[DFT (PBEsol)] Ga4Al2P5As [Pmm2], Ga(P)^0 (site 5 of 5), 48-atom supercell: avg. 1NN radial relaxation around the defect (+ outward, − inward) = 0.093 Å, maximum host-atom displacement = 0.165 Å